First-principles data

Calculations on the aqueous cleavage of the Si-O bond of Si(CH3)3-OSiH3 (a cluster model of a low-k organosilicate) by HF (3 further explicit waters, etchant at 1 mol/L, associative path) with PBE0-D3(BJ)/SMD//B3LYP-D4 (remark: this method missed its lab check; in ωB97M-V/SMD it lies below a neighboring minimum, so is no barrier from that side) yield a ΔG(separated reactants → TS1) for Si-F formation with 2 H transfers at 25 °C of 110.9 kJ/mol and a ΔG_TS2 (Si-O breaking + 2 H transfers, T = 25 °C, relative to the free reactants) of 107.9 kJ/mol. Calculations on the aqueous cleavage of the Si-Ge bond of SiHF2-GeH3 (a cluster model of SiGe) by F⁻ (3 further explicit waters, etchant at 1 mol/L, associative path) with DLPNO-CCSD(T)/CBS//B3LYP-D4 plus ωB97M-V/SMD solvation (remark: this method missed its lab check; no saddle was found, so a constrained structure stands in for it; in ωB97M-V/SMD it lies below a neighboring minimum, so is no barrier from that side) yield a first transition-state free energy referenced to the reactants at infinite separation (silicon–fluorine bond formation, 25 °C) of 29.7 kJ/mol.